[r²SCAN+rVV10] Mg_4 on H-terminated Si(100)-(2×1), one H per dimer atom, lowest-energy structure found, unreacted with the surface (remark: this method missed its lab check; the intact adatom is only metastable; rests on an intact structure that is metastable against reacting with the surface): per-atom dissociation energy of the supported cluster into isolated adatoms = 0.33 eV, dissociation energy for loss of one atom as an isolated adatom = 0.59 eV
[r²SCAN+rVV10] a 3-atom Mg cluster on TiN(111), with a full layer of NH in the places of the next N, lowest form found, unreacted with the surface (remark: this method missed its lab check; an idealized termination): per-atom dissociation energy of the supported cluster into isolated adatoms = 0.06 eV, dissociation energy for loss of one atom as an isolated adatom = 0.09 eV, energy per atom above the bulk-metal reference = 0.09 eV, binding energy per atom relative to free atoms (positive = bound) = 1.73 eV